First-principles data

crystal & case & theory & remark & specific resistance added to the clean boundary's [fΩ m²] & specific resistance [fΩ m²] & mean electron reflection probability [%] & Landauer conductance per area [×10¹⁵ S/m²] \\
\hline
H interstitial at the asymmetric Σ75 (3 -4 0)/(2 -11 10) grain boundary in fcc Cu (misorientation 52.2°) & site ranked 137 of 151 from the most stable by a learned potential, 1.04 solute atoms per nm² & r2SCAN + Landauer transport & this method missed its lab check on pure metals' clean boundaries & 0.028 & 0.224 & 20.7 & 0.9262 \\
fluorite CoSi$_{2}$ Σ11 (113)[1-10] STGB containing Si substituted for Co & 2.13 solute atoms per nm² & PBEsol + Landauer transport & the same calculation in r2SCAN missed its lab check on pure metals' clean boundaries; the solute hardly binds there; the solute's site lies off the boundary plane; may not be converged & 0.080 & 1.96 & 61.3 & 0.3134 \\